When a free-standing 2D crystal of TaNbWS₆ (space group Cm, no. 8) (2 ML) is calculated with PBE+D3(BJ) (remark: doubtful: the gap is so narrow that the bands may be crossed or inverted), the calculated direct band gap is 0.255 eV.
When the (101̄0) facet of SnGe₃ (space group P3̄m1, no. 164) (7.2 Å thick hydrogen-passivated film) is calculated with DFT-PBEsol, the calculated direct band gap is 0.593 eV.
When Ga₂AlPAs₂ (space group P3m1, no. 156) is calculated with PBE0@PBE, the calculated direct band gap is 2.225 eV.
We ran HSE06@PBE on the (112̄0) facet of MgZnTe₂ (space group R3m, no. 160) (film thickness 6.6 Å) and found that its calculated direct band gap is 2.766 eV.
When the (110) facet of NaC (space group I4₁/acd, no. 142) (film thickness 4.7 Å) is calculated with PBE0@PBE, the calculated direct band gap is 5.518 eV.
When the (11-20) surface of AgInS2 (space group R-3m) (3.8 Å film) is calculated with DFT (LDA), the calculated direct band gap is 2.608 eV. Experimentally, bulk AgInS2 (chalcopyrite, I-42d) has a band gap of 1.9 eV (298 K, low-temperature form).
When the (010) facet of GeSiO₄ (space group P2₁/c, no. 14) (film thickness 8.7 Å) is calculated with HSE06@PBE, the calculated direct band gap is 4.597 eV.
We ran HSE03 on the (100) facet of HfTiO₄ (space group I4̄m2, no. 119) (film thickness 7.8 Å) and found that its calculated direct band gap is 4.662 eV.
When the (110) facet of AgTaS₃ (space group Cmcm, no. 63) (film thickness 6.5 Å) is calculated with DFT-PBEsol, the calculated direct band gap is 0.525 eV.
We ran r2SCAN+D3(BJ) on MoSeS (space group C2/m, no. 12) and found that its calculated direct band gap is 1.583 eV.
We ran DFT-r2SCAN on the (100) facet of Ag₂AlGaAs₂I₂ (space group C2, no. 5) (film thickness 15.3 Å) and found that its calculated direct band gap is 1.149 eV.
When the (112̄0) facet of BaS (space group P6₃/mmc, no. 194) (film thickness 8.7 Å) is calculated with DFT-r2SCAN, the calculated direct band gap is 2.565 eV. In the lab, bulk BaS (phase not stated) shows a smallest direct gap of 3.94 eV (2 K, at X).